Ca2RuZn3 [R-3m]; rVV10; volume: 19.3 Å³/atom
Ta5Al [Cmmm]; DFT-HSE06 (remark: doubtful: it includes the strain energy of another functional's geometry); enthalpy of formation: -0.11 eV per atom
Ra2AsI [R-3m], -3% uniaxial strain along [11-20]; DD-r2SCANH; calculated bandgap energy: 2.32 eV
La6MoS12 [R-3]; DFT-r2SCAN; direction-averaged hole mass mh (harmonic mean): 1.478 m₀
wurtzite cadmium oxide; DFT-PBEsol; enthalpy of formation: -1.02 eV per atom; vs expt.: CdO (cubic, Fm-3m): formation enthalpy -258.4 kJ/mol (298 K)
cadmium selenide (CdSe) [P3_121]; DFT-PBEsol (remark: doubtful: the cell may not be fully relaxed); density of states within about 0.2 eV of the Fermi energy: 0.012 states/eV per atom
HfTi2 [P6/mmm], with the lattice vectors of HfZr2; DFT-r2SCAN; in-plane ρλ product: 38.41 10⁻¹⁶ Ω m²; ρ0λ along c: 52.73 10⁻¹⁶ Ω m²
ZrNbO4F [P222_1]; DD-r2SCANH; calculated bandgap energy: 5.78 eV